First-principles data

compound & symmetry & functional & remark & result \\
\hline
CsKSSb$_2$SeTe$_2$ & P1 & TPSSh & doubtful: it includes the strain energy of another functional's geometry & energy of mixing from K2Sb2STe2Se and Cs2Sb2STe2Se in the P1 structure -8.944 meV/atom \\
Al$_4$FeRu$_3$ & P4/mmm & DFT (PBEsol) & - & density of states within about 0.2 eV of the Fermi level 0.828 states/eV per atom; spin polarisation near the Fermi level -20.23 %; shear modulus (Hill average) 111.2 GPa; Young's modulus (Hill average) 281.7 GPa; elastic constant C11 303.7 GPa; elastic constant C12 132.6 GPa \\
Cu$_3$Si$_2$ & R$\bar{3}$m & AM05 & - & energy of formation -0.01 eV per atom \\
MgSrZn$_5$ & I$\bar{4}$m2 & DFT (PBEsol) & - & energy of formation -0.15 eV per atom \\